Sr₄Ir₄Ga₂SiGe (I4mm, no. 107); LDA (remark: doubtful: it includes the strain energy of another functional's geometry); E_form: -0.6 eV per atom
Ga₂Al₄As₅P (P3m1, no. 156); PBEsol; E_form: -0.4 eV per atom
Zr₃CN₂ (P3̄m1, no. 164); LDA (remark: doubtful: it includes the strain energy of another functional's geometry); E_form: -1.7 eV per atom
CdSnP₂ (P4̄m2, no. 115); r2SCAN; E_form: -0.1 eV per atom; vs measured: CdSnP2 (I-42d): formation enthalpy = -89.8 kJ/mol
AuRhSe2 (P63/mmc); LAK; E_form: -0.5 eV per atom
GaSb₂Se (C2/m, no. 12), initial symmetry P1̄; HSE06 (remark: doubtful: it includes the strain energy of another functional's geometry); E_form: -0.2 eV per atom
Rb₂Sn₃Te₅ (C2/m, no. 12); HSE06; E_form: -0.6 eV per atom
TaCoNi₂ (I4/mmm, no. 139); PBEsol; E_form: -0.3 eV per atom
FeAg₃ (Pm3̄m, no. 221); PBEsol (remark: not the ground state); E_form: 0.4 eV per atom
Mn₇Ni (Im3̄m, no. 229); RPA@PBEsol (remark: doubtful: it includes the strain energy of another functional's geometry); E_form: 0.2 eV per atom
CrMoP₂ (P6̄m2, no. 187), ordering with P6̄m2 symmetry, 6% of pairs unlike; PET-OMat-S (machine-learned potential); E_form: -0.5 eV per atom
K2InBiI6 (R3); HSE06; E_form: -1.0 eV per atom
KAu2P (I-42d); TPSS (remark: doubtful); E_form: -0.3 eV per atom
Zn₂V₃MnO₈ (R3̄m, no. 166); PBEsol; E_form: -2.0 eV per atom
Zr₄NbN₄ (I4/m, no. 87); PBEsol; E_form: -1.7 eV per atom
LaAuGe (P6₃mc, no. 186); SevenNet-l3i5 (machine-learned potential); E_form: -0.9 eV per atom